Within r2SCAN, Y2BiRuO8 [Cmmm, No. 65] (remark: has imaginary modes; without LO-TO splitting) is found to have an ω_max(Γ) of 745 cm⁻¹.
Within r2SCAN, TiFe4Si3 [P4/mmm, No. 123] (remark: without LO-TO splitting) is found to have an ω_max(Γ) of 494 cm⁻¹.
MgCd7O8 [P3m1] was studied in r2SCAN (remark: without LO-TO splitting), where its ω_max(Γ) equals 513 cm⁻¹.
HgBeO2 [I-42d, No. 122] was studied in r2SCAN (remark: has imaginary modes; without LO-TO splitting), where its ω_max(Γ) equals 693 cm⁻¹.
Within r2SCAN, Ti3O3N2 [Cm] (remark: without LO-TO splitting) is found to have an ω_max(Γ) of 828 cm⁻¹.
Within r2SCAN, rock-salt TiC [Fm-3m, No. 225] (remark: without LO-TO splitting) is found to have an ω_max(Γ) of 511 cm⁻¹.
Within r2SCAN, Ca2LaNbO6 [R3, No. 146] (remark: without LO-TO splitting) is found to have an ω_max(Γ) of 723 cm⁻¹.
Within r2SCAN, Pb2(SeO4)F2 [C2/c] (remark: without LO-TO splitting) is found to have an ω_max(Γ) of 864 cm⁻¹.
MnCoIrSi [F-43m, No. 216] was studied in r2SCAN (remark: without LO-TO splitting), where its ω_max(Γ) equals 287 cm⁻¹.
CaTi2O4 [Cmcm, No. 63] was studied in r²SCAN+U (remark: without LO-TO splitting), where its ω_max(Γ) equals 726 cm⁻¹.
MnSO3 [P21/c, No. 14] was studied in r²SCAN+U (remark: without LO-TO splitting), where its ω_max(Γ) equals 971 cm⁻¹.
Within r2SCAN, AgGeNbO5 [C2/c, No. 15] (remark: has imaginary modes; without LO-TO splitting) is found to have an ω_max(Γ) of 916 cm⁻¹.